Computed values

| Formula | Symmetry | System | Functional | Remark | Result |
|---|---|---|---|---|---|
| platinum monogermanide | P6₃/mmc, hexagonal | fixed ZrGe cell | WC | - | density of states within about 0.2 eV of the Fermi level 0.538 states/eV per atom |
| Cd₄SnSe₅ | I4/mmm, tetragonal | - | r2SCAN meta-GGA | - | energy of formation -0.59 eV per atom |
| TiSn₃S₇Se | R3m, rhombohedral | uniaxial [0001] strain of -1% | r2SCAN meta-GGA | doubtful | hole mass (harmonic mean over directions) 0.920 m_e |
| Pt₇LiCu₄ | Pmm2, orthorhombic | - | optB88-vdW | - | density of states within about 0.4 eV of the Fermi level 0.691 states/eV per atom |
| PdFe₈Pt | Cmmm, orthorhombic | - | PET-OMat-S (machine-learned potential) | - | volume 12.7 Å³ per atom |
| Ba₂Mg₆In | P3̄m1, trigonal | - | r2SCAN+D4+SOC | - | volume 30.2 Å³ per atom |
| Pb₂RuTaO₆ | P4/mmm, tetragonal | biaxially strained by +2% in the (110) plane | HSE12s | - | largest spin moment on one atom 0.833 μB |
| CuGaCl4 | I-4 | - | DFT-LDA | - | calculated smallest direct gap 1.854 eV |
| indium monoselenide | I4/mmm, tetragonal | biaxially strained by -1% in the (110) plane | r2SCAN meta-GGA | - | density of states within about 0.2 eV of the Fermi level 0.051 states/eV per atom; energy relative to the unstrained cell 2.318 meV/atom; mean in-plane stress, positive in tension -1.489 GPa |
| HfTaSnTe₆ | P3m1, trigonal | uniaxial [11̄00] strain of +1.5% | rev-vdW-DF2 | - | density of states within about 0.2 eV of the Fermi level 0.594 states/eV per atom; energy relative to the unstrained cell 0.986 meV/atom; uniaxial stress, positive in tension 0.809 GPa |
| AgCo₄ | I4/m, tetragonal | (001) plane strained biaxially by +3%, remaining dimensions unchanged | PET-OMat-S (machine-learned potential) | - | energy relative to the unstrained cell 21.10 meV/atom; mean in-plane stress, positive in tension 8.435 GPa |
| C₁₂H₁₂S₄ | P2₁/c, monoclinic | external pressure of 3 GPa | rVV10 | - | mean electron mass 7.12 electron masses |
| NaLiGeTeO₆ | R3, rhombohedral | - | WC | - | hole mass (harmonic mean over directions) 4.639 m_e |
| TaW₄Ru₄ | I4/mmm, tetragonal | - | DFT (PBEsol) | - | elastic constant C33 429.8 GPa; elastic constant C44 117.6 GPa; Poisson's ratio (Hill average) 0.354; longitudinal speed of sound in a polycrystal 5.132 km/s; transverse speed of sound in a polycrystal 2.442 km/s; elastic Debye temperature 330.6 K |
| VRuNiSi3 | R3m | - | PET-OMat-S (machine-learned potential) | - | elastic constant C44 66.77 GPa; Poisson's ratio (Hill average) 0.372; longitudinal speed of sound in a polycrystal 6.433 km/s; transverse speed of sound in a polycrystal 2.900 km/s; elastic Debye temperature 400.2 K |
| Ga₄BPAs₄ | Imm2, orthorhombic | biaxially strained by -1% in the (100) plane | HSE06 hybrid DFT | - | volume 20.0 Å³ per atom |
| NbAgSi₂ | P4/nmm, tetragonal | - | HSE03+SOC | - | calculated band gap 0.00 eV |
| Ba₃CrN₃ | Cmcm, orthorhombic | - | MACE-MPA-0 (machine-learned potential) | - | lowest optical phonon at the zone centre (negative if imaginary) 40.50 cm⁻¹ |
| CsAuC₂ | P4₂/mmc, tetragonal | - | TM | - | volume 28.3 Å³ per atom |
| GaB₂NSb₂ | P3m1, trigonal | - | DFT-LDA | - | volume 15.6 Å³ per atom |
| KNiO₆I | P312, trigonal | uniaxial [0001] strain of -1.2% | r2SCAN meta-GGA | - | median energy of the optical transitions 4.035 eV; energy relative to the unstrained cell 0.554 meV/atom; uniaxial stress, positive in tension -0.694 GPa |
| TaIr₃ | R3̄m, rhombohedral | - | r2SCAN meta-GGA | - | energy of formation -0.74 eV per atom |
| BaCu₂As₂ | P4/nmm, tetragonal | - | r2SCAN meta-GGA | - | volume 19.9 Å³ per atom |
| BaSrY₂O₅ | P1̄, triclinic | (001) plane strained biaxially by +1.5%, remaining dimensions unchanged | DFT (PBEsol) | - | energy relative to the unstrained cell 5.143 meV/atom; mean in-plane stress, positive in tension 3.409 GPa |
| GdCuOSe | P4/nmm, tetragonal | - | DFT (PBEsol) | - | bulk modulus 90 GPa |
| lithium orthotantalate | Pmn2₁, orthorhombic | - | HSE06 hybrid DFT | - | lattice constant a 6.510 Å; lattice constant b 5.608 Å; lattice constant c 4.947 Å; density 4.886 g/cm³; mean distance to the nearest neighbour 1.894 Å; shortest distance from Ta to its first shell of neighbours 1.855 Å |
| C₂N₂Te₃ | Pnma, orthorhombic | - | PBEsol+D3(BJ) | doubtful: it includes the strain energy of another functional's geometry | energy of formation 0.63 eV per atom |
| W₃Mo₄ | Fmm2, orthorhombic | - | DFT (PBEsol) | - | calculated band gap 0.00 eV |
| ScTlSe₂O₈ | P3̄m1, trigonal | - | r2SCAN meta-GGA | - | median energy of the optical transitions 8.843 eV |
| In₃PAsSb | Pm, monoclinic | - | DFT (PBEsol) | doubtful | extinction coefficient at 589 nm 1.531 |
| Zn₂Cd₄Se₃Te₃ | Cm, monoclinic | - | optB88-vdW | - | hole mass (harmonic mean over directions) 0.149 m_e |
| C4H10Br2CuN10 | P-1 | at 4 GPa | r2SCAN+rVV10 | - | hole mass (harmonic mean over directions) 2.657 m_e; largest spin moment on one atom 0.590 μB |